DFT results

formula, space group, theory, Debye temperature from elastic constants [K]
InAl2P3, Pmn21, PET-OMAD-S (machine-learned potential), 399.5
RhSc3S6, R-3, vdW-DF2, 412.5
In4AlP4As, Imm2, PET-OMAD-S (machine-learned potential), 294.9
Mg2Hg3Zn3S8, P3m1, DFT-PBEsol, 235.1
In3Al2GaSb6, C2/m, DFT (r2SCAN), 204.5
Ba3SiSeS3O, R3m, DFT-PBEsol, 224.0
Li2Be2PAs, P-6m2, DFT-PBEsol, 537.5
Cs2Li2HfSe4, C222, DFT-PBEsol, 161.5
Lu2Ga, I4/mmm, DFT-PBEsol, 245.1
MgScAuPt, P4mm, DFT-PBEsol, 243.1
InAl5P6, C222, PET-OMAD-S (machine-learned potential), 447.9
KInSe2, I-4m2, DFT-PBEsol, 184.7
Ta3W2Mo, P2/m, DFT-PBEsol, 302.7
Au2GeSb, R3m, DFT-PBEsol, 122.0
Ga5PBi3Sb, Imm2, DFT-PBEsol, 206.3
Ti2HfC3, Immm, hybrid DFT (HSE06), 741.6
WPt2Ni, I4/mmm, HISS, 373.6
NbMo3Pd8, C2/m, DFT-PBEsol, 414.7
ZrGe5N8, R-3m, DFT-PBEsol, 681.5
LaIrH6, R-3m, vdW-DF-cx, 404.3
ScAgS2, P3m1, DFT-PBEsol, 265.9
B6NP5, Pmm2, PET-OMat-S (machine-learned potential), 898.1
Ga3AlAsSb3, P3m1, DFT-PBEsol, 269.0
CsHBrI, Pm, DFT (LDA), 122.9
Li2Ba2SbAs, P-6m2, DFT-PBEsol, 254.5
Mg2AgGaTe4, I-42m, DFT (LDA), 183.5
IrRuCu2Al4, Cmm2, DFT-PBEsol, 461.4
Ga3AlPBi3, Amm2, DFT-PBEsol, 199.1
YNiAuZn, R3m, DFT-PBEsol, 246.8
CaCdOS, P63mc, hybrid DFT (HSE06), 333.7
MgMoIr2, P4/mmm, DFT-PBEsol, 394.1
Na2Ge2O5, C2/m, DFT-PBEsol, 366.1